DFT results

When amorphous GeTeSe (atomic ratio Ge:Te:Se = 8:42:50) is calculated with r2SCAN+rVV10 (remark: a learned potential made the glass; this method failed its lab check; its conductivities tend to be low), the k_AF (T = 300 K) is 0.135 W m-1 K-1 and the thermal diffusivity coefficient at 300 K is 0.111 mm²/s.
We ran r2SCAN+rVV10 on amorphous GaGeS (atomic ratio Ga:Ge:S = 20:18:62) (remark: a learned potential made the glass; its conductivities tend to be high) and found that its Cahill-Pohl minimum thermal conductivity at 300 K is 0.46 W m-1 K-1, its Cahill–Pohl κ_min in the high-temperature limit is 0.48 W m-1 K-1, its longitudinal sound velocity is 3.45 km s⁻¹ and its transverse acoustic velocity is 1.96 km s⁻¹.
We ran r2SCAN+rVV10 on amorphous Zr–La–O–N (34.2 at.% Zr, 3.8 at.% La, 37.8 at.% O and 24.2 at.% N) (remark: a learned potential made the glass) and found that its mean Born effective charge (BEC) on lanthanum atoms is 4.38 e, its mean Born effective charge (BEC) on nitrogen atoms is -3.41 e, its mean Born effective charge (BEC) on oxygen atoms is -2.78 e and its mean Born effective charge (BEC) on zirconium atoms is 5.00 e.
When amorphous Ta–Hf–Sc–O (12.1 at.% Ta, 11.8 at.% Hf, 8.9 at.% Sc and 67.2 at.% O) is calculated with r2SCAN+rVV10 (remark: a learned potential made the glass), the mean Born effective charge (BEC) on hafnium atoms is 5.04 e, the mean Born effective charge (BEC) on oxygen atoms is -2.44 e, the mean Born effective charge (BEC) on scandium atoms is 3.96 e and the mean Born effective charge (BEC) on tantalum atoms is 5.73 e.
When amorphous Ta–Hf–O (22 at.% Ta, 7.7 at.% Hf and 70.3 at.% O) is calculated with r2SCAN+rVV10 (remark: a learned potential made the glass), the mean Born effective charge (BEC) on hafnium atoms is 5.32 e, the mean Born effective charge (BEC) on oxygen atoms is -2.49 e and the mean Born effective charge (BEC) on tantalum atoms is 6.05 e.
We ran r2SCAN+rVV10 on amorphous Ga22.8In17.2O60 (remark: a learned potential made the glass) and found that its constant-volume specific heat (harmonic approximation, 500 K) is 0.494 J/(g K) and its constant-volume specific heat (harmonic approximation, 600 K) is 0.510 J/(g K).
When amorphous Si–Mg–O (20.3 at.% Si, 19.5 at.% Mg and 60.2 at.% O) is calculated with r2SCAN+rVV10 (remark: a learned potential made the glass), the high-frequency dielectric constant ε_∞ is 2.54 and the static dielectric constant ε_0 is 7.01.
When amorphous Ti–Mg–O (23.7 at.% Ti, 14.5 at.% Mg and 61.8 at.% O) is calculated with r2SCAN+rVV10 (remark: a learned potential made the glass; this method failed its lab check; its conductivities tend to be low), the κ_AF at 600 K is 1.54 W m-1 K-1.
When amorphous TaN (atomic ratio Ta:N = 67:33) is calculated with r²SCAN (remark: a learned potential made the glass; some cells are partly ordered; this method failed its lab check), the thermal conductivity (electronic + lattice) at 300 K is 3.80 W m-1 K-1, the electron thermal conductivity at 300 K is 3.30 W m-1 K-1 and the lattice thermal conductivity at 300 K is 0.50 W m-1 K-1.
We ran r2SCAN+rVV10 on amorphous GeAsTeSe (atomic ratio Ge:As:Te:Se = 41:20:31:8) (remark: a learned potential made the glass; this method failed its lab check; its conductivities tend to be low) and found that its κ_AF at 100 K is 0.151 W m-1 K-1, its κ_AF at 150 K is 0.159 W m-1 K-1, its κ_AF at 200 K is 0.163 W m-1 K-1, its κ_AF at 250 K is 0.164 W m-1 K-1, its κ_AF at 400 K is 0.166 W m-1 K-1 and its κ_AF at 500 K is 0.167 W m-1 K-1.
We ran r²SCAN on a-Co$_{77}$B$_{12}$P$_{11}$ (remark: a learned potential made the glass) and found that its constant-volume specific heat (harmonic approximation, 500 K) is 0.472 J/(g K) and its constant-volume specific heat (harmonic approximation, 600 K) is 0.480 J/(g K).
We ran HSE06 on molybdenum incorporated on the germanium site (MoGe) in amorphous GeO2 (remark: this method failed its lab check; a learned potential made the glass) and found that its standard deviation of the (+2/+1) charge transition level above the VBM across sites is 0.19 eV, its standard deviation of the (+1/0) charge transition level above the VBM across sites is 0.21 eV and its standard deviation of the (0/-1) charge transition level above the VBM across sites is 0.48 eV.
We ran r²SCAN on amorphous TaN (atomic ratio Ta:N = 77:23) (remark: a learned potential made the glass; some cells are partly ordered; this method failed its lab check) and found that its total thermal conductivity λ at T = 100 K is 1.70 W m-1 K-1, its total thermal conductivity λ at T = 150 K is 2.39 W m-1 K-1, its total thermal conductivity λ at T = 200 K is 3.04 W m-1 K-1, its total thermal conductivity λ at T = 250 K is 3.69 W m-1 K-1, its total thermal conductivity λ at T = 400 K is 5.62 W m-1 K-1 and its total thermal conductivity λ at T = 500 K is 6.90 W m-1 K-1.
We ran r2SCAN+rVV10 on amorphous BCN:H (38 at.% B, 31 at.% C, 20 at.% N and 11 at.% H, 3.148 g/cc) (remark: a learned potential made the glass; the glass is under strong stress) and found that its pressure is 37.9 GPa.
We ran r2SCAN+rVV10 on amorphous Si–Zn–O (24 at.% Si, 14.1 at.% Zn and 62 at.% O) (remark: a learned potential made the glass) and found that its density ρ is 3.13 g/cm^3.
When amorphous AsTe (atomic ratio As:Te = 17:83) is calculated with r2SCAN+rVV10 (remark: a learned potential made the glass), the constant-volume specific heat (harmonic approximation, 100 K) is 0.175 J/(g K), the constant-volume specific heat (harmonic approximation, 150 K) is 0.192 J/(g K), the constant-volume specific heat (harmonic approximation, 200 K) is 0.200 J/(g K), the constant-volume specific heat (harmonic approximation, 250 K) is 0.203 J/(g K), the constant-volume specific heat (harmonic approximation, 300 K) is 0.205 J/(g K) and the constant-volume specific heat (harmonic approximation, 400 K) is 0.207 J/(g K).